r2SCAN run on C1 Ge1 Y3 in Cmcm finished: resistivity times mean free path along worst axis = 108 ×10⁻¹⁶ Ω m², spin polarisation of current = 41 %
r2SCAN run on Sr2PtCu3Ge4 in P-4m2 finished: interband ε2 (0.5 eV) = 60, interband ε2 (0.75 eV) = 44, interband ε2 (1 eV) = 31, interband ε2 (1.25 eV) = 25, interband ε2 (1.5 eV) = 17, interband ε2 (2 eV) = 8.9
r2SCAN run on As2 Ge1 O8 Sr1 in C2/m finished: electron mass (along b) = 0.36 m_e, electron mass (at 10° from the normal to the bc plane) = 0.52 m_e, electron mass (at 10° from c) = 0.57 m_e
r2SCAN run on LuCoC2 in Amm2 finished: mean interband ε2 from 800 to 2500 nm = 14
r²SCAN with spin–orbit coupling run on Cs4ZnO3 in P21/c finished: valence spin splitting = 0.00 meV, valence spin splitting coefficient α = 0.00 eV Å, conduction spin splitting = 0.00 meV, conduction spin splitting coefficient α = 0.00 eV Å
r2SCAN run on Mg2IrAl3 in P63/mmc finished: colour CIELAB (L*) = 77, colour CIELAB (a*) = -2, colour CIELAB (b*) = -5, colour CIELAB (C*) = 5
r2SCAN run on Mo2 Ta3 W4 in P-3m1 finished: reflectance (450 nm) = 55 %, reflectance (550 nm) = 57 %, reflectance (633 nm) = 60 %, reflectance (650 nm) = 61 %
r2SCAN run on Ca2 O6 Pt1 Sc1 in P21/c finished: nearest neighbours (Pt–O) = 1.98 Å, nearest neighbours (Sc–O) = 2.07 Å, nearest neighbours (Ca–O) = 2.33 Å
r2SCAN run on Au2 Ca3 in R-3 finished: unscreened plasma energy of free electrons = 2.96 eV, least unscreened plasma energy over polarisations = 2.82 eV, lowest plasmon = 8.01 eV, plasmonic quality −ε1/ε2 at 633 nm = 1.2, sunlight absorbed by an opaque piece = 31 %, daylight through a 10 nm film = 47 %
r2SCAN run on Ti6SiN4 in Cmcm finished: mean Bader basin volume (Ti) = 9.1 Å³, mean Bader basin volume (Si) = 21.4 Å³, mean Bader basin volume (N) = 11.5 Å³
r²SCAN with spin–orbit coupling run on Br6 Ge1 Li2 Mg1 in R3 finished: valence spin splitting = 65 meV, conduction spin splitting = 3 meV, conduction spin splitting coefficient α = 0.06 eV Å
r2SCAN run on Bi1 Ni2 Y5 in I4/mcm finished: bulk modulus = 63 GPa